First-principles data

Compound  Symmetry  Case  Method  Remark  Result
Co3NiCu4  Amm2  neutral Cu vacancy (next to 4 Co, 6 Cu and 2 Ni), 32-atom cell  r2SCAN+rVV10  -  density of states within about 0.4 eV of the Fermi level 0.722 states/eV per atom; spin polarisation near the Fermi level -61.77 %; net spin moment of the cell 25.24 μB; largest spin moment on one atom 2.010 μB
CuAu3Pd2  C2/m  neutral gold-on-palladium antisite (AuPd) (site 3 of 3), cell size N_atoms = 36  r2SCAN+SOC  -  density of states within about 0.4 eV of the Fermi level 0.390 states/eV per atom
Zr3Sc2C4  C2/m  -  AM05  -  density of states within about 0.4 eV of the Fermi level 0.401 states/eV per atom
Cu7Pd5  C2/m  platinum-for-palladium substitution (PtPd) (next to 10 Cu and 2 Pd), doped with 20% platinum  DFT (r2SCAN)  -  density of states within about 0.4 eV of the Fermi level 0.498 states/eV per atom
Zn2MoTi3  Cmmm  -  DFT (r2SCAN)  -  density of states within about 0.4 eV of the Fermi level 0.825 states/eV per atom; shear modulus (Hill average) 49.45 GPa; Young's modulus (Hill average) 132.3 GPa; Poisson's ratio (Hill average) 0.337; longitudinal speed of sound in a polycrystal 5.515 km/s; transverse speed of sound in a polycrystal 2.733 km/s
Co3Ta4  P6/mmm  -  OFR2  -  density of states within about 0.4 eV of the Fermi level 1.063 states/eV per atom
PdSr3Ba  I4mm  neutral missing strontium atom (VSr) (9-fold site), cell size N_atoms = 25  DFT (PBEsol)  -  density of states within about 0.4 eV of the Fermi level 0.808 states/eV per atom
La2Mg2Sb2O  I4/mmm  -  TM  -  density of states within about 0.4 eV of the Fermi level 0.455 states/eV per atom
Sr6N2OF3  C2/m  -  DFT (r2SCAN)  -  density of states within about 0.4 eV of the Fermi level 0.251 states/eV per atom
IrZrP  P31m  -  hybrid DFT (HSE06)  -  density of states within about 0.4 eV of the Fermi level 0.413 states/eV per atom
Ti2TaNbC3  R3m  -  r2SCAN+SOC  -  density of states within about 0.4 eV of the Fermi level 0.539 states/eV per atom
Al3Ti  C2/m  zirconium-for-titanium substitution (ZrTi), 1/9 substitution  r2SCAN+SOC  -  density of states within about 0.4 eV of the Fermi level 0.499 states/eV per atom
PtSTe  C2/m  -  DFT (r2SCAN)  -  density of states within about 0.4 eV of the Fermi level 0.257 states/eV per atom
Zr2Hf5C3N4  Cm  sulfur-for-nitrogen substitution (SN) (site 3 of 4), 1/12 substitution  hybrid DFT (HSE06)  -  density of states within about 0.4 eV of the Fermi level 0.208 states/eV per atom
covellite CuS  P6_3/mmc  -  WC  -  density of states within about 0.4 eV of the Fermi level 0.332 states/eV per atom
Al6Rh5Ir  C2/m  gallium-for-aluminum substitution (GaAl) (next to 2 Ir and 6 Rh), 1/18 substitution  DFT (PBEsol)  -  density of states within about 0.4 eV of the Fermi level 0.342 states/eV per atom
HfPdGe  P63mc  -  DFT (PBEsol)  -  density of states within about 0.4 eV of the Fermi level 0.265 states/eV per atom
CuAl2-type In2Ag  -  copper-for-silver substitution (CuAg), 1/8 substitution  HSEsol  -  density of states within about 0.4 eV of the Fermi level 0.320 states/eV per atom
Hf3S3Se2Te  P3m1  chlorine-for-tellurium substitution (ClTe), 1/4 substitution  HSE06+D3(BJ)  -  density of states within about 0.4 eV of the Fermi level 0.186 states/eV per atom
Ni5B3  Fmmm  Au substituting for Ni (4-fold site), 1 in 20  HSEsol  -  density of states within about 0.4 eV of the Fermi level 0.309 states/eV per atom
TiSi2  P3212  Al substituting for Ti, 1 in 9  hybrid DFT (HSE06)  doubtful: the average over energy may be far from the value at the Fermi level itself, and can even change the other way  density of states within about 0.4 eV of the Fermi level 0.297 states/eV per atom
Al3Cu3Pt4  P1  neutral missing platinum atom (VPt) (next to 3 Al, 5 Cu and 3 Pt), cell size N_atoms = 30  DFT (r2SCAN)  -  density of states within about 0.4 eV of the Fermi level 0.369 states/eV per atom
Pt2Ir2La2P3  I-4m2  selenium-for-phosphorus substitution (SeP) (5-fold site), 1/12 substitution  DFT (r2SCAN)  -  density of states within about 0.4 eV of the Fermi level 0.353 states/eV per atom
SnAl3Ga2Ba5  P-6m2  -  DFT (r2SCAN)  doubtful  density of states within about 0.4 eV of the Fermi level 0.348 states/eV per atom